Simulation summary

monoclinic ZrO$_{2}$, O vacancy adjacent to substitutional Sc on the Zr site (V$_\text{O}$–Sc$_\text{Zr}$), defect charge -1, O site with CN = 4, host d(O–Zr) = 2.15–2.27 Å by DFT (r2SCAN) (remark: such values missed their lab check, which had only other elements) -> Zr 3d ΔBE (initial state, defective minus perfect crystal, 2-atom average at 2.7 Å from the defect center) -0.65 eV, initial-state ΔBE(Zr 3d) vs. defect-free crystal (single atom at r = 3.1 Å from defect center) -0.43 eV, initial-state ΔBE(Zr 3d) vs. defect-free crystal (single atom at r = 3.4 Å from defect center) -0.25 eV